Computed values

We ran DD-r2SCAN on the H_i–Vac_O complex in low quartz (O2Si) (total magnetic moment 0 μB for q = +1 and 1 μB for q = 0) (remark: one charge is never the lowest (negative U); from an extrapolated curve; such values missed their lab check) and found that its E_rel (q = 0, from the q = +1 geometry) is 4.23 eV. When N on Si's site next to interstitial Ni in diamond cubic Si (Fd-3m) (net spin 0 μB at charge +1 and 1 μB at charge 0, in a metastable form at charge 0) is calculated with HISS (remark: a lower electronic state was found; such values missed their lab check), the E_rel (q = +1, from the q = 0 geometry) is 0.45 eV, the SHR in charge state +1, from the geometry of charge state 0 is 23, the ħω_eff, charge state q = +1, along the +1/0 configuration coordinate is 19 meV, the E_rel (q = 0, from the q = +1 geometry) is 0.33 eV, the SHR in charge state 0, from the geometry of charge state +1 is 18 and the ħω_eff, charge state q = 0, along the +1/0 configuration coordinate is 18 meV. We ran r²SCAN on C on Ge's site next to P on Ge's site in diamond-cubic Ge (Fd-3m) (net spin 0 μB at charge +1 and 1 μB at charge 0) (remark: a lower electronic state was found; the pair isn't bound at some charges; from an extrapolated curve; such values missed their lab check) and found that its E_rel (q = 0, from the q = +1 geometry) is 0.46 eV. We ran DD-r2SCAN on the point defect N_O in HfO2 (Pca21) (on O bonded to 4 Hf at 2.18 Å on average, magnetization 1 μB per cell at charge 0 and 0 μB per cell at charge -1, not the lowest-energy form at charge 0) (remark: such values missed their lab check) and found that its E_rel (q = 0, from the q = -1 geometry) is 1.22 eV, its SHR in charge state 0, from the geometry of charge state -1 is 38, its ħω_eff, charge state q = 0, along the 0/-1 configuration coordinate is 27 meV, its E_rel (q = -1, from the q = 0 geometry) is 1.34 eV, its SHR in charge state -1, from the geometry of charge state 0 is 40 and its ħω_eff, charge state q = -1, along the 0/-1 configuration coordinate is 29 meV. When the Vac_C–Al_C complex in C (Fd-3m) (total magnetic moment 2 μB for q = -1 and 1 μB for q = -2) is calculated with HSE06 (remark: such values missed their lab check), the E_rel (q = -1, from the q = -2 geometry) is 0.06 eV, the SHR in charge state -1, from the geometry of charge state -2 is 0.64, the ħω_eff, charge state q = -1, along the -1/-2 configuration coordinate is 95 meV, the E_rel (q = -2, from the q = -1 geometry) is 0.06 eV, the SHR in charge state -2, from the geometry of charge state -1 is 0.64 and the ħω_eff, charge state q = -2, along the -1/-2 configuration coordinate is 96 meV. We ran r²SCAN on the Mg_Ga–Be_Ga complex in GaN (total magnetic moment 1 μB for q = -1 and 0 μB for q = -2) (remark: the pair isn't bound at some charges; from an extrapolated curve; such values missed their lab check) and found that its E_rel (q = -1, from the q = -2 geometry) is 0.21 eV and its SHR in charge state -1, from the geometry of charge state -2 is 3.8. When the N_O–Li_Zn complex in GaInO4Zn (P2/m) (cation-ordered structure, O site coordinated by 2 Ga + 2 Zn, average distance 1.99 Å, total magnetic moment 1 μB for q = +3 and 2 μB for q = +2, metastable configuration for q = +2) is calculated with r²SCAN (remark: one charge is never the lowest (negative U); from an extrapolated curve; such values missed their lab check), the E_rel (q = +2, from the q = +3 geometry) is 0.97 eV and the SHR in charge state +2, from the geometry of charge state +3 is 35. We ran DD-r2SCAN on the point defect Be_Al in α-Al2O3 (R-3c) (total magnetic moment 3 μB for q = +2 and 2 μB for q = +1) (remark: the spin is unsure; such values missed their lab check) and found that its E_rel (q = +2, from the q = +1 geometry) is 1.53 eV, its SHR in charge state +2, from the geometry of charge state +1 is 23, its ħω_eff, charge state q = +2, along the +2/+1 configuration coordinate is 60 meV, its E_rel (q = +1, from the q = +2 geometry) is 1.53 eV, its SHR in charge state +1, from the geometry of charge state +2 is 21 and its ħω_eff, charge state q = +1, along the +2/+1 configuration coordinate is 63 meV. When a vacancy of In next to interstitial F in bixbyite In2O3 (Ia-3) (on the In site with 6 O neighbours at a mean 2.19 Å, net spin 2 μB at charge 0 and 1 μB at charge -1) is calculated with DD-r2SCAN (remark: the same atoms are lower as another defect; one charge is never the lowest (negative U); from an extrapolated curve; such values missed their lab check), the E_rel (q = -1, from the q = 0 geometry) is 1.77 eV and the SHR in charge state -1, from the geometry of charge state 0 is 50. When Co on La's site in hexagonal La2O3 (P-3m1) (net spin 3 μB at charge -1 and 2 μB at charge -2, in a metastable form at charge -1) is calculated with DD-r2SCAN (remark: it has rearranged away from the named sites; such values missed their lab check), the E_rel (q = -1, from the q = -2 geometry) is 1.81 eV. When a vacancy of O next to a vacancy of O in HfZrO4 (Pc) (on the O site with 2 Hf + 2 Zr neighbours at a mean 2.19 Å and the O site with 2 Hf + 2 Zr neighbours at a mean 2.19 Å, net spin 1 μB at charge +1 and 0 μB at charge 0, in a metastable form at charge +1) is calculated with HSE06 (remark: such values missed their lab check), the E_rel (q = +1, from the q = 0 geometry) is 0.76 eV, the SHR in charge state +1, from the geometry of charge state 0 is 24, the ħω_eff, charge state q = +1, along the +1/0 configuration coordinate is 23 meV, the E_rel (q = 0, from the q = +1 geometry) is 0.80 eV, the SHR in charge state 0, from the geometry of charge state +1 is 24 and the ħω_eff, charge state q = 0, along the +1/0 configuration coordinate is 25 meV. When the point defect N_i in 3C-CSi (total magnetic moment 0 μB for q = +1 and 1 μB for q = 0) is calculated with HISS (remark: the spin is unsure; such values missed their lab check), the E_rel (q = +1, from the q = 0 geometry) is 0.49 eV, the SHR in charge state +1, from the geometry of charge state 0 is 5.3, the ħω_eff, charge state q = +1, along the +1/0 configuration coordinate is 90 meV, the E_rel (q = 0, from the q = +1 geometry) is 0.52 eV, the SHR in charge state 0, from the geometry of charge state +1 is 5.4 and the ħω_eff, charge state q = 0, along the +1/0 configuration coordinate is 93 meV. When the point defect N_B in c-BN (N↑ − N↓ equivalent to 1 μB at q = -1 and 0 μB at q = -2, higher-lying local minimum at q = -1) is calculated with HISS (remark: such values missed their lab check), the E_rel (q = -1, from the q = -2 geometry) is 0.82 eV, the SHR in charge state -1, from the geometry of charge state -2 is 9.2, the ħω_eff, charge state q = -1, along the -1/-2 configuration coordinate is 81 meV, the E_rel (q = -2, from the q = -1 geometry) is 1.00 eV, the SHR in charge state -2, from the geometry of charge state -1 is 10 and the ħω_eff, charge state q = -2, along the -1/-2 configuration coordinate is 89 meV. When the point defect P_i in InP (total magnetic moment 0 μB for q = +1 and 1 μB for q = 0) is calculated with HISS (remark: a lower electronic state was found; such values missed their lab check), the E_rel (q = +1, from the q = 0 geometry) is 0.85 eV. We ran HSE06 on the P_Si–Ge_Si complex in β-N4Si3 (P63/m) (N↑ − N↓ equivalent to 0 μB at q = -1 and 1 μB at q = -2, higher-lying local minimum at q = -2) (remark: it has rearranged away from the named sites; one charge is never the lowest (negative U); such values missed their lab check) and found that its E_rel (q = -1, from the q = -2 geometry) is 1.52 eV, its SHR in charge state -1, from the geometry of charge state -2 is 35, its ħω_eff, charge state q = -1, along the -1/-2 configuration coordinate is 39 meV, its ħω_eff, charge state q = -2, along the -1/-2 configuration coordinate is 38 meV and its spectral width of the emission at T = 0 K (h⁺ capture, initial q = -2) is 0.65 eV. We ran r²SCAN on Hf on Ga's site next to a vacancy of Ga in β-Ga2O3 (C2/m) (on the Ga site with 4 O neighbours at a mean 1.84 Å and the Ga site with 4 O neighbours at a mean 1.84 Å, net spin 2 μB at charge +2 and 1 μB at charge +1) (remark: the spin is unsure; one charge is never the lowest (negative U); the pair isn't bound at some charges; from an extrapolated curve; such values missed their lab check) and found that its E_rel (q = +2, from the q = +1 geometry) is 0.98 eV. When the point defect Co_Ti in anatase O2Ti (I41/amd) (N↑ − N↓ equivalent to 3 μB at q = 0 and 4 μB at q = -1, higher-lying local minimum at q = 0) is calculated with DD-r2SCAN (remark: the same atoms are lower as another defect; a lower electronic state was found; such values missed their lab check), the E_rel (q = 0, from the q = -1 geometry) is 0.95 eV, the SHR in charge state 0, from the geometry of charge state -1 is 20, the ħω_eff, charge state q = 0, along the 0/-1 configuration coordinate is 41 meV, the E_rel (q = -1, from the q = 0 geometry) is 1.09 eV, the SHR in charge state -1, from the geometry of charge state 0 is 33 and the ħω_eff, charge state q = -1, along the 0/-1 configuration coordinate is 28 meV. When the point defect Cu_Y in cubic O3Y2 (Y site type: 6 × O at mean 2.28 Å, spin polarization 1 μB at q = -1 and 0 μB at q = -2) is calculated with HISS (remark: it has rearranged away from the named sites; such values missed their lab check), the E_rel (q = -1, from the q = -2 geometry) is 1.68 eV, the SHR in charge state -1, from the geometry of charge state -2 is 54, the ħω_eff, charge state q = -1, along the -1/-2 configuration coordinate is 28 meV, the E_rel (q = -2, from the q = -1 geometry) is 1.70 eV, the SHR in charge state -2, from the geometry of charge state -1 is 63 and the ħω_eff, charge state q = -2, along the -1/-2 configuration coordinate is 24 meV. We ran HISS on Os on Ge's site in rutile GeO2 (P42/mnm) (net spin 3 μB at charge +1 and 2 μB at charge 0) (remark: the spin is unsure; such values missed their lab check) and found that its E_rel (q = +1, from the q = 0 geometry) is 0.78 eV, its SHR in charge state +1, from the geometry of charge state 0 is 11, its ħω_eff, charge state q = +1, along the +1/0 configuration coordinate is 62 meV, its E_rel (q = 0, from the q = +1 geometry) is 0.79 eV, its SHR in charge state 0, from the geometry of charge state +1 is 11 and its ħω_eff, charge state q = 0, along the +1/0 configuration coordinate is 62 meV. When C on O's site in rutile SnO2 (P42/mnm) (net spin 0 μB at charge 0 and 1 μB at charge -1) is calculated with r²SCAN (remark: one charge is never the lowest (negative U); a lower electronic state was found; such values missed their lab check), the E_rel (q = 0, from the q = -1 geometry) is 0.71 eV, the SHR in charge state 0, from the geometry of charge state -1 is 17, the ħω_eff, charge state q = 0, along the 0/-1 configuration coordinate is 32 meV, the E_rel (q = -1, from the q = 0 geometry) is 0.74 eV, the SHR in charge state -1, from the geometry of charge state 0 is 17 and the ħω_eff, charge state q = -1, along the 0/-1 configuration coordinate is 34 meV. We ran HISS on the point defect C_i in monoclinic O2Zr (N↑ − N↓ equivalent to 1 μB at q = -3 and 0 μB at q = -4, higher-lying local minimum at q = -3) (remark: one charge is never the lowest (negative U); the same atoms are lower as another defect; such values missed their lab check) and found that its E_rel (q = -3, from the q = -4 geometry) is 1.39 eV, its SHR in charge state -3, from the geometry of charge state -4 is 55, its ħω_eff, charge state q = -3, along the -3/-4 configuration coordinate is 21 meV, its E_rel (q = -4, from the q = -3 geometry) is 1.43 eV, its SHR in charge state -4, from the geometry of charge state -3 is 52 and its ħω_eff, charge state q = -4, along the -3/-4 configuration coordinate is 24 meV. We ran r²SCAN on N on As's site next to a vacancy of As in zinc-blende GaAs (F-43m) (net spin 0 μB at charge +1 and 1 μB at charge 0) (remark: one charge is never the lowest (negative U); such values missed their lab check) and found that its E_rel (q = +1, from the q = 0 geometry) is 0.45 eV, its SHR in charge state +1, from the geometry of charge state 0 is 32, its ħω_eff, charge state q = +1, along the +1/0 configuration coordinate is 14 meV, its E_rel (q = 0, from the q = +1 geometry) is 0.47 eV, its SHR in charge state 0, from the geometry of charge state +1 is 34 and its ħω_eff, charge state q = 0, along the +1/0 configuration coordinate is 14 meV. When a vanadium substitutional on Si in N2OSi2 (Cmc21) (total magnetic moment 0 μB for q = +1 and 1 μB for q = 0) is calculated with HISS (remark: such values missed their lab check), the E_rel (q = +1, from the q = 0 geometry) is 0.97 eV, the SHR in charge state +1, from the geometry of charge state 0 is 14, the ħω_eff, charge state q = +1, along the +1/0 configuration coordinate is 59 meV, the E_rel (q = 0, from the q = +1 geometry) is 0.99 eV, the SHR in charge state 0, from the geometry of charge state +1 is 15 and the ħω_eff, charge state q = 0, along the +1/0 configuration coordinate is 59 meV. We ran r2SCAN with HSE06 band edges on the point defect Rh_Ge in zinc blende Ge0.5Si0.5 (remark: unreliable, as a larger cell changes the relaxation energy greatly) and found that its reorganisation energy λ for electron capture by a centre of charge +1 is 0.20 eV and its mean phonon energy of the q → q − 1 electron-capture transition with q = +1 is 30 meV. When Sb on Hf's site in HfSiO4 (I41/amd) (net spin 0 μB at charge +1 and 1 μB at charge 0) is calculated with HISS (remark: one charge is never the lowest (negative U); such values missed their lab check), the E_rel (q = +1, from the q = 0 geometry) is 1.43 eV, the SHR in charge state +1, from the geometry of charge state 0 is 24, the ħω_eff, charge state q = +1, along the +1/0 configuration coordinate is 55 meV, the E_rel (q = 0, from the q = +1 geometry) is 1.55 eV, the SHR in charge state 0, from the geometry of charge state +1 is 27 and the ħω_eff, charge state q = 0, along the +1/0 configuration coordinate is 53 meV. When the point defect Sb_N in AlN (total magnetic moment 1 μB for q = +1 and 0 μB for q = 0) is calculated with r²SCAN (remark: such values missed their lab check), the E_rel (q = +1, from the q = 0 geometry) is 0.67 eV, the SHR in charge state +1, from the geometry of charge state 0 is 12, the ħω_eff, charge state q = +1, along the +1/0 configuration coordinate is 44 meV, the E_rel (q = 0, from the q = +1 geometry) is 0.73 eV, the SHR in charge state 0, from the geometry of charge state +1 is 13 and the ħω_eff, charge state q = 0, along the +1/0 configuration coordinate is 46 meV. When the point defect Sn_Zn in OZn (total magnetic moment 0 μB for q = +2 and 1 μB for q = +1) is calculated with HSE06 (remark: such values missed their lab check), the E_rel (q = +2, from the q = +1 geometry) is 0.50 eV, the SHR in charge state +2, from the geometry of charge state +1 is 9.4, the ħω_eff, charge state q = +2, along the +2/+1 configuration coordinate is 46 meV, the ħω_eff, charge state q = +1, along the +2/+1 configuration coordinate is 29 meV and the spectral width of the emission at T = 0 K (h⁺ capture, initial q = +1) is 0.43 eV. We ran r2SCAN+rVV10 with HSE06 band edges on Ti on Cd's site in zinc-blende CdTe (F-43m) (remark: unreliable, as a larger cell changes the relaxation energy greatly; this method missed its lab check on levels) and found that its relaxation energy for hole capture in charge state 0 is 0.21 eV and its average phonon energy for hole capture in charge state 0 is 17 meV. We ran HSE06 on the point defect Ca_La in rhombohedral AlLaO3 (R-3c) (total magnetic moment 1 μB for q = 0 and 0 μB for q = -1) (remark: from an extrapolated curve; such values missed their lab check) and found that its E_rel (q = 0, from the q = -1 geometry) is 0.73 eV and its SHR in charge state 0, from the geometry of charge state -1 is 28. When the point defect Cu_Ti in antiferrodistortive O3SrTi (total magnetic moment 0 μB for q = +1 and 1 μB for q = 0) is calculated with DD-r2SCAN (remark: a lower electronic state was found; depends on the cell's size; may include a distortion of the host itself; such values missed their lab check), the E_rel (q = +1, from the q = 0 geometry) is 1.14 eV, the SHR in charge state +1, from the geometry of charge state 0 is 29, the ħω_eff, charge state q = +1, along the +1/0 configuration coordinate is 32 meV, the E_rel (q = 0, from the q = +1 geometry) is 1.37 eV, the SHR in charge state 0, from the geometry of charge state +1 is 30 and the ħω_eff, charge state q = 0, along the +1/0 configuration coordinate is 40 meV.